First-principles data

GdAuO3 in Pbcm, orthorhombic, (010) face | DFT-r2SCAN | surface energy: 0.99 J/m2
Ca7Zn16SiSb16 in C2/m, monoclinic, (010) face | DFT-r2SCAN | surface energy: 0.50 J/m2
SrCaSiO4 in P21/c, monoclinic, (100) face | r2SCAN+rVV10 | surface energy: 1.10 J/m2
CaTiO3 in R3c, rhombohedral, (10-14) face | DFT-r2SCAN | surface energy: 1.34 J/m2
Sr4Zn3Al3Si17 in R3c, rhombohedral, (02-21) face | DFT-r2SCAN | surface energy: 0.82 J/m2
KHf2N3 in P63/mmc, (0001) surface | DFT-r2SCAN | surface energy: 0.84 J/m2
KBaSnTaO6 in F-43m, cubic, (100) face | DFT-r2SCAN (remark: may be polar) | surface energy: 1.25 J/m2
Re5RuAl7 in P4/nmm, tetragonal, (001) face | DFT-PBEsol | surface energy: 1.84 J/m2